Calculated properties

- a-InGaZnO<sub>4</sub> (cooling rate 3 K/ps), O atom (bonded to 3 In and 1 Ga; 3.73 Å from the defect) at interstitial H (charge -1; as a hydroxyl; nearest metals Ga at 2.4 Å, In at 2.4 Å, Zn at 2.4 Å, In at 2.7 Å and Ga at 3.4 Å): HSE06 on r2SCAN geometries (remark: such values missed their lab check; a learned potential made the glass; metals trap two of the electrons, and in HSE06 such forms are almost never as stable as charge +1; includes a lasting rearrangement of the glass) ¹⁷O quadrupolar coupling constant C_Q 2.89 MHz